Q: What does r²SCAN give for As2GeO5 (Cmc21, no. 36) (remark: doubtful: two programs disagree under PBEsol)?
A: The lattice parameter along the a axis is 17.51 Å and the average of the 6 shortest interatomic distances from the As site is 2.349 Å.